## AuW(110) surface (Pm-3m), 18.1 Å film
DFT (PBEsol) results
work function: 5.15 eV

## SrLaTeSe (R3m), (11-20) surface, 4.4 Å film
r2SCAN meta-GGA results
work function: 2.33 eV

## Pt2ZrHfLa2(001) surface (Ibam), 9.3 Å film
v2-sregTM results
work function: 3.11 eV

## Al2MnCr(110) surface (P4mm), 4.1 Å film
HSEsol results
remark: doubtful
work function: 4.15 eV

## V2Sc(110) surface (I4/mmm), 9.0 Å film
MS1 results
work function: 3.90 eV

## OsMgO4, film with its surfaces parallel to the (010) planes, about 13 Å thick ({110} on the underlying tetragonal axes)
DFT (PBEsol) results
work function: 5.70 eV

## GaRh3(111) surface (Pm-3m), 10.9 Å film
OFR2 results
work function: 4.86 eV

## CuHfSiAs(100) surface (P4/nmm), 3.6 Å film
HSE06 hybrid DFT results
remark: doubtful
work function: 4.83 eV